First-principles data

| Crystal | Space group | Theory | Result |
|---|---|---|---|
| Pd4AuBi | C2/m | r²SCAN | formation energy from the elements -0.17 eV atom⁻¹ |
| Y2MgAu4Zn3 | P-4m2 | r²SCAN | number of 4d electrons per yttrium atom in filled states 2.2; yttrium 4d band centre (filled states only, Fermi level at zero) -2.39 eV; number of 5d electrons per gold atom in filled states 9.7; gold 5d band centre (filled states only, Fermi level at zero) -5.05 eV; number of 3d electrons per zinc atom in filled states 10; zinc 3d band centre (filled states only, Fermi level at zero) -7.58 eV |
| BiMnWO6 | Cc | r2SCAN+U | avg. Bader vol. (Bi) 18.2 Å^3; avg. Bader vol. (Mn) 7.9 Å^3; avg. Bader vol. (W) 8.6 Å^3; avg. Bader vol. (O) 13.8 Å^3 |
| CaMgGa4 | P-6m2 | r²SCAN | Im ε_inter at ħω = 0.5 eV 1.7; Im ε_inter at ħω = 0.75 eV 22; Im ε_inter at ħω = 1 eV 28; Im ε_inter at ħω = 1.25 eV 27; Im ε_inter at ħω = 1.5 eV 34; Im ε_inter at ħω = 2 eV 47 |
| Sc2Mn4Ga3C3 | C2/c | r²SCAN | average partial charge on scandium by Bader partitioning 1.62 e; average partial charge on manganese by Bader partitioning 0.77 e; average partial charge on gallium by Bader partitioning -0.58 e; average partial charge on carbon by Bader partitioning -1.54 e |
| TlZnScCl6 | P-31c | r2SCAN+rVV10 | calculated E_gap 3.40 eV |
| LaYTe2 | R3m | r2SCAN+rVV10 | resistivity–mean free path product along the worst axis 58.6 ×10⁻¹⁶ Ω m² |
| V6AuAl | Pm-3 | r²SCAN | maximum local spin magnetic moment μ_spin within a sphere 1.03 μ_B |